Ca$_2$AgHgAs$_2$ (space group P$\bar{6}$m2, no. 187) was studied in MACE-MPA-0 (machine-learned potential), where its G$_{VRH}$ equals 13.80 GPa, its polycrystalline Young's modulus (Hill) equals 37.16 GPa, its elastic stiffness constant C$_{11}$ equals 69.99 GPa, its elastic stiffness constant C$_{12}$ equals 51.47 GPa, its elastic stiffness constant C$_{13}$ equals 25.35 GPa and its elastic stiffness constant C$_{33}$ equals 43.89 GPa.